Computed values

formula	symmetry	system	functional	remark	effective mass of electrons [m_e]
Ag2Cr2O7	C2/m	-	MS0	doubtful	1.22
NiAs-type MgTe	P63/mmc, hexagonal	+1.5% (0001) biaxial strain	DFT-LDA	-	0.26
In2Ga4SeS5	Cm, monoclinic	-	PBEsol+D3(BJ)	-	0.17
stannite-type Cu2CdSiTe4	-	-	r²SCAN	doubtful	0.09
C7H7ClN2S	P-1, triclinic	pressurized to 2 GPa	DFT-LDA	doubtful	2.42
LaF3	Pmmn, orthorhombic	-	GGA-PBEsol	-	5.62
C3H6S	P21/c	at 3 GPa	DFT-LDA	-	2.79
Te4As3PSe2	Cm	-	r2SCAN+D3(BJ)	-	0.11
LaSO	Cmce, orthorhombic	-2.4% (010) biaxial strain	r²SCAN	-	0.67
SnGeSe2	Pmn21, orthorhombic	+1% strain along [100], no Poisson relaxation	r2SCAN+rVV10	-	0.32
Ca3SiO5	I4/mcm, tetragonal	-	mBJ	doubtful	2.70
Mn2GeI6	P-31m	-	r2SCAN+rVV10	doubtful	1.94